Within HSE06, a nearest-neighbor C_Si–Sb_Si pair in Si (charge 0, spin 1/2, about C3v symmetry, nucleus: Si with 4 Si at 2.34 to 2.36 Å, 6.38 Å from the atom with the most spin, mean of 3 alike) (remark: the isotropic part lacks core polarization) is found to have a smallest-magnitude principal value of the ²⁹Si hyperfine tensor of -9.93 MHz, a ²⁹Si principal hyperfine coupling constant (intermediate in magnitude) of -11.3 MHz and a largest-magnitude principal component of A(²⁹Si) of -14.0 MHz.